BaMg2P2 in P-3m1, temperature: 600, doping: 21
functional: r²SCAN
calculated CBM − VBM energy difference with spin-orbit interaction (negative for overlap): 1.46 eV

ScSCl in Pmmn, temperature: 600, doping: 21
functional: r²SCAN's bands with HSE06's correction to the gap (with spin-orbit coupling)
calculated CBM − VBM energy difference with spin-orbit interaction (negative for overlap): 3.04 eV

NaCdSb in Pnma, temperature: 600, doping: 20
functional: r²SCAN
calculated CBM − VBM energy difference with spin-orbit interaction (negative for overlap): 0.23 eV